Computed values

At the PBEsol on r2SCAN geometries level, an extra Au atom in amorphous Mo2C (relaxed from the largest voids, mean over sites) (remark: the same calculation in r2SCAN missed its lab check; a learned potential made the glass; a lower path may be missing; other atoms move most in some hops; some hops don't start from their lowest state; single hops understate the barrier to diffusion) shows a minimum single-hop barrier of 1.30 eV and a solution energy at the easiest hop's saddle against bulk Au of 3.35 eV.

According to DFT-r2SCAN, interstitially incorporated In in amorphous TiB2 (relaxation started from the biggest holes in the network, averaged over sites) (remark: this method missed its lab check; a learned potential made the glass; some hops end in hardly any well; the glass settled further at some sites; single hops understate the barrier to diffusion) has a minimum single-hop barrier of 3.15 eV.

At the PBEsol on r2SCAN geometries level, an extra In atom in amorphous W64B20N16 (relaxed from the largest voids, mean over sites) (remark: the same calculation in r2SCAN missed its lab check; a learned potential made the glass; other atoms move most in some hops; some hops don't start from their lowest state; single hops understate the barrier to diffusion) shows a minimum single-hop barrier of 2.45 eV and a solution energy at the easiest hop's saddle against bulk In of 4.63 eV.

At the PBEsol on r2SCAN geometries level, interstitially incorporated K in amorphous TaB2 (relaxation started from the biggest holes in the network, averaged over sites) (remark: the same calculation in r2SCAN missed its lab check; a learned potential made the glass; single hops understate the barrier to diffusion) shows a minimum single-hop barrier of 2.12 eV and a solution energy at the easiest hop's saddle against bulk K of 7.27 eV.

According to RPBE on r2SCAN geometries, interstitially incorporated K in amorphous Ta75Si25 (relaxation started from the biggest holes in the network, averaged over sites) (remark: the same calculation in r2SCAN missed its lab check; a learned potential made the glass; single hops understate the barrier to diffusion) has a minimum single-hop barrier of 1.64 eV and a solution energy at the easiest hop's saddle against bulk K of 8.02 eV.

At the DFT-r2SCAN level, interstitially incorporated P in amorphous W2C (relaxation started from the biggest holes in the network, averaged over sites) (remark: this method missed its lab check; a learned potential made the glass; the glass settled further at some sites; single hops understate the barrier to diffusion) shows a minimum single-hop barrier of 1.66 eV.

At the DFT-r2SCAN level, an extra Be atom in amorphous Ta4N5 (relaxed from the largest voids, mean over sites) (remark: this method missed its lab check; a learned potential made the glass; single hops understate the barrier to diffusion) shows a minimum single-hop barrier of 1.06 eV.

According to DFT-r2SCAN, interstitially incorporated Sb in amorphous Ta2N (relaxation started from the biggest holes in the network, averaged over sites) (remark: this method missed its lab check; a learned potential made the glass; other atoms move most in some hops; some hops don't start from their lowest state; single hops understate the barrier to diffusion) has a minimum single-hop barrier of 2.10 eV.

According to RPBE on r2SCAN geometries, interstitially incorporated Be in amorphous TaB2 (relaxation started from the biggest holes in the network, averaged over sites) (remark: the same calculation in r2SCAN missed its lab check; a learned potential made the glass; some hops don't start from their lowest state; other atoms move most in some hops; single hops understate the barrier to diffusion) has a minimum single-hop barrier of 1.27 eV and a solution energy at the easiest hop's saddle against bulk Be of 1.18 eV.